Q: What does HSE06 + SOC give for electrons in the conduction band of monoclinic ordered YAgTe₁.₅Se₀.₅ (No. 8)?
A: The Seebeck coefficient (1e+18 cm⁻³ doping, 900 K) is -634 μV K⁻¹, the Seebeck coefficient (1e+19 cm⁻³ doping, 900 K) is -438 μV K⁻¹, the Seebeck coefficient (1e+20 cm⁻³ doping, 900 K) is -246 μV K⁻¹ and the Seebeck coefficient (1e+21 cm⁻³ doping, 900 K) is -111 μV K⁻¹.

Task: estimate the HSE06 + SOC result for hole carriers in hexagonal yttria (No. 164).
Answer: Seebeck coefficient (1e+18 cm⁻³ doping, 900 K) 782 μV K⁻¹, Seebeck coefficient (1e+19 cm⁻³ doping, 900 K) 584 μV K⁻¹, Seebeck coefficient (1e+20 cm⁻³ doping, 900 K) 391 μV K⁻¹ and Seebeck coefficient (1e+21 cm⁻³ doping, 900 K) 223 μV K⁻¹

Q: What does HSE06 + SOC give for electrons in the conduction band of 6H-perovskite ZnBa₃Sb₂O₉?
A: The Seebeck coefficient (1e+18 cm⁻³ doping, 900 K) is -494 μV K⁻¹, the Seebeck coefficient (1e+19 cm⁻³ doping, 900 K) is -298 μV K⁻¹ and the Seebeck coefficient (1e+20 cm⁻³ doping, 900 K) is -125 μV K⁻¹.

Q: What does HSE06 + SOC give for holes in Sr2TeF2 (I4/mmm)?
A: The Seebeck coefficient (1e+18 cm⁻³ doping, 900 K) is 771 μV K⁻¹, the Seebeck coefficient (1e+19 cm⁻³ doping, 900 K) is 573 μV K⁻¹, the Seebeck coefficient (1e+20 cm⁻³ doping, 900 K) is 374 μV K⁻¹ and the Seebeck coefficient (1e+21 cm⁻³ doping, 900 K) is 177 μV K⁻¹.

Q: What does hybrid DFT (HSE06) give for hole carriers in α-neodymium metaborate?
A: The Seebeck coefficient (1e+18 cm⁻³ doping, 900 K) is 791 μV K⁻¹, the Seebeck coefficient (1e+19 cm⁻³ doping, 900 K) is 592 μV K⁻¹, the Seebeck coefficient (1e+20 cm⁻³ doping, 900 K) is 394 μV K⁻¹ and the Seebeck coefficient (1e+21 cm⁻³ doping, 900 K) is 201 μV K⁻¹.

Task: estimate the r²SCAN + SOC result for electrons in As2Se3 (P-1).
Answer: Seebeck coefficient (1e+18 cm⁻³ doping, 900 K) -662 μV K⁻¹, Seebeck coefficient (1e+19 cm⁻³ doping, 900 K) -465 μV K⁻¹, Seebeck coefficient (1e+20 cm⁻³ doping, 900 K) -270 μV K⁻¹ and Seebeck coefficient (1e+21 cm⁻³ doping, 900 K) -97 μV K⁻¹

Q: What does r²SCAN + SOC give for holes in KAlSi3O8 (P-1) (remark: The holes are so heavy that they may hop rather than move in bands, which the calculation assumes)?
A: The Seebeck coefficient (1e+18 cm⁻³ doping, 900 K) is 795 μV K⁻¹, the Seebeck coefficient (1e+19 cm⁻³ doping, 900 K) is 596 μV K⁻¹, the Seebeck coefficient (1e+20 cm⁻³ doping, 900 K) is 398 μV K⁻¹ and the Seebeck coefficient (1e+21 cm⁻³ doping, 900 K) is 198 μV K⁻¹.

Q: What does r²SCAN + SOC give for holes in Ag2ZnSnTeS3 (Cm) (remark: The undoped crystal's own electrons and holes change the coefficient by 10 μV/K or more up to 10¹⁹ per cm³ at 600 K and up to 10²⁰ at 900 K, and the second set's often at heavier doping and lower temperature too. Those values, of which some even have their sign reversed, hang on the gap, and on giving electrons and holes the same relaxation time. r2SCAN usually makes a gap too narrow. HSE06 gives these bands a gap of 0.89 eV)?
A: The Seebeck coefficient (1e+18 cm⁻³ doping, 900 K) is -98 μV K⁻¹, the Seebeck coefficient (1e+19 cm⁻³ doping, 900 K) is 50 μV K⁻¹, the Seebeck coefficient (1e+20 cm⁻³ doping, 900 K) is 318 μV K⁻¹ and the Seebeck coefficient (1e+21 cm⁻³ doping, 900 K) is 142 μV K⁻¹.

Q: What does HSE06 + SOC give for hole carriers in monoclinic ZrPbTl₂Se₄ (No. 15)?
A: The Seebeck coefficient (1e+18 cm⁻³ doping, 900 K) is 469 μV K⁻¹, the Seebeck coefficient (1e+19 cm⁻³ doping, 900 K) is 300 μV K⁻¹ and the Seebeck coefficient (1e+20 cm⁻³ doping, 900 K) is 137 μV K⁻¹.

Q: What does r²SCAN + SOC give for holes in Ti2Sn3O10 (Cmm2)?
A: The Seebeck coefficient (1e+18 cm⁻³ doping, 900 K) is 698 μV K⁻¹, the Seebeck coefficient (1e+19 cm⁻³ doping, 900 K) is 500 μV K⁻¹, the Seebeck coefficient (1e+20 cm⁻³ doping, 900 K) is 304 μV K⁻¹ and the Seebeck coefficient (1e+21 cm⁻³ doping, 900 K) is 130 μV K⁻¹.

Q: What does r²SCAN + SOC give for electrons in the conduction band of tetragonal copper cadmium germanium selenide (remark: The undoped crystal's own electrons and holes change the coefficient by 10 μV/K or more up to 10¹⁸ per cm³ at 600 K and up to 10¹⁹ at 900 K, and the second set's often at heavier doping and lower temperature too. Those values hang on the gap, and on giving electrons and holes the same relaxation time. r2SCAN usually makes a gap too narrow. HSE06 gives these bands a gap of 0.82 eV)?
A: The Seebeck coefficient (1e+18 cm⁻³ doping, 900 K) is -81 μV K⁻¹, the Seebeck coefficient (1e+19 cm⁻³ doping, 900 K) is -113 μV K⁻¹ and the Seebeck coefficient (1e+20 cm⁻³ doping, 900 K) is -117 μV K⁻¹.

Task: estimate the HSE06 + SOC result for hole carriers in orthorhombic Pt₃Sc₂Si₂ (No. 55).
Answer: Seebeck coefficient (1e+18 cm⁻³ doping, 900 K) 21 μV K⁻¹, Seebeck coefficient (1e+19 cm⁻³ doping, 900 K) 21 μV K⁻¹, Seebeck coefficient (1e+20 cm⁻³ doping, 900 K) 23 μV K⁻¹ and Seebeck coefficient (1e+21 cm⁻³ doping, 900 K) 25 μV K⁻¹

Task: estimate the HSE06 + SOC result for holes in α-YSF (P4/nmm).
Answer: Seebeck coefficient (1e+18 cm⁻³ doping, 900 K) 704 μV K⁻¹, Seebeck coefficient (1e+19 cm⁻³ doping, 900 K) 506 μV K⁻¹, Seebeck coefficient (1e+20 cm⁻³ doping, 900 K) 313 μV K⁻¹ and Seebeck coefficient (1e+21 cm⁻³ doping, 900 K) 150 μV K⁻¹

Q: What does HSE06 + SOC give for hole carriers in monoclinic Pd₄Zr₃As₄ (No. 6)?
A: The Seebeck coefficient (1e+18 cm⁻³ doping, 900 K) is -3 μV K⁻¹, the Seebeck coefficient (1e+19 cm⁻³ doping, 900 K) is -2 μV K⁻¹, the Seebeck coefficient (1e+20 cm⁻³ doping, 900 K) is 2 μV K⁻¹ and the Seebeck coefficient (1e+21 cm⁻³ doping, 900 K) is 32 μV K⁻¹.

Q: What does HSE06 + SOC give for electrons in the conduction band of rhombohedral In₂CaAs₂ (No. 166)?
A: The Seebeck coefficient (1e+18 cm⁻³ doping, 900 K) is -262 μV K⁻¹, the Seebeck coefficient (1e+19 cm⁻³ doping, 900 K) is -282 μV K⁻¹ and the Seebeck coefficient (1e+20 cm⁻³ doping, 900 K) is -163 μV K⁻¹.

Q: What does r²SCAN + SOC give for electrons in the conduction band of tetragonal CdTl₂GeTe₄ (No. 121) (remark: The undoped crystal's own electrons and holes change the coefficient by 10 μV/K or more up to 10¹⁸ per cm³ at 600 K and up to 10¹⁹ at 900 K, and the second set's often at heavier doping and lower temperature too. Those values hang on the gap, and on giving electrons and holes the same relaxation time. r2SCAN usually makes a gap too narrow. HSE06 gives these bands a gap of 0.59 eV)?
A: The Seebeck coefficient (1e+18 cm⁻³ doping, 900 K) is -140 μV K⁻¹, the Seebeck coefficient (1e+19 cm⁻³ doping, 900 K) is -270 μV K⁻¹, the Seebeck coefficient (1e+20 cm⁻³ doping, 900 K) is -250 μV K⁻¹ and the Seebeck coefficient (1e+21 cm⁻³ doping, 900 K) is -90 μV K⁻¹.